First-principles data

## monoclinic Cd1 Hg1 Mg2 Te6 Zn2 (P2), +1.2% equibiaxial strain in (001)
PBEsol results
energy relative to the unstrained cell: 2.016 meV/atom
mean in-plane stress, positive in tension: 0.938 GPa

## rhombohedral Na1 Sb1 Se2 (R-3m), -0.75% equibiaxial strain in (11-20)
r2SCAN results
energy relative to the unstrained cell: 0.747 meV/atom
mean in-plane stress, positive in tension: -0.626 GPa

## α-AgGaO₂ (R-3m), uniaxial [1-100] strain of +1.5%
PBEsol results
energy relative to the unstrained cell: 1.435 meV/atom
uniaxial stress, positive in tension: 2.957 GPa

## PbCd3S4 (Cm), +2% biaxial strain in the (100) plane
PBEsol results
energy relative to the unstrained cell: 4.476 meV/atom
mean in-plane stress, positive in tension: 1.364 GPa

## monoclinic Cd1 Mg1 Se3 Te1 Zn2 (Cm), [010]–[001] shear strain: +2.25%
LDA results
energy relative to the unstrained cell: 0.887 meV/atom
shear stress: 0.510 GPa

## rock-salt CaO (Fm-3m), +0.8% equibiaxial strain in (111)
N12 results
energy relative to the unstrained cell: 1.076 meV/atom
mean in-plane stress, positive in tension: 1.942 GPa

## hexagonal La₂O₃, [0001]–[11-20] shear strain: +1.2%
r2SCAN results
energy relative to the unstrained cell: 0.457 meV/atom
shear stress: 0.761 GPa

## monoclinic Al2 As3 P1 Sr3 (C2), uniaxial [100] strain of +2.4%
PBEsol results
energy relative to the unstrained cell: 3.553 meV/atom
uniaxial stress, positive in tension: 1.811 GPa

## RuCoNiAl3 (P4mm), -2% biaxial strain in the (001) plane
PET-OMat-S (machine-learned potential) results
energy relative to the unstrained cell: 8.798 meV/atom
mean in-plane stress, positive in tension: -5.643 GPa

## zinc-blende CdS (F-43m), +2% uniaxial strain along [001]
r2SCAN results
energy relative to the unstrained cell: 0.870 meV/atom
uniaxial stress, positive in tension: 0.568 GPa

## monoclinic Cd3 S3 Te1 Zn1 (Pm), +0.5% equibiaxial strain in (010)
MACE-MPA-0+D3(BJ) (machine-learned potential) results
energy relative to the unstrained cell: 0.289 meV/atom
mean in-plane stress, positive in tension: 0.353 GPa

## monoclinic Ag1 Al4 Mg1 (C2/m), +0.8% equibiaxial strain in (001)
EAM (force field) results
energy relative to the unstrained cell: 0.560 meV/atom
mean in-plane stress, positive in tension: 0.620 GPa

## LaCuO3 (R-3c), -1.5% biaxial strain in the (10-10) plane
PET-OMAD-S (machine-learned potential) results
energy relative to the unstrained cell: 1.320 meV/atom
mean in-plane stress, positive in tension: -0.902 GPa

## trigonal Hg1 S1 Se1 Zn1 (P3m1), +1% equibiaxial strain in (0001)
PBEsol results
energy relative to the unstrained cell: 1.349 meV/atom
mean in-plane stress, positive in tension: 0.905 GPa

## Ga3AlN4 (P3m1), +2.4% biaxial strain in the (0001) plane
PET-MAD-S 1.6 (machine-learned potential) results
energy relative to the unstrained cell: 16.69 meV/atom
mean in-plane stress, positive in tension: 9.647 GPa

## tetragonal La1 Nb1 O4 (I4₁/a), -0.8% equibiaxial strain in (001)
MACE-MPA-0 (machine-learned potential) results
energy relative to the unstrained cell: 1.276 meV/atom
mean in-plane stress, positive in tension: -1.773 GPa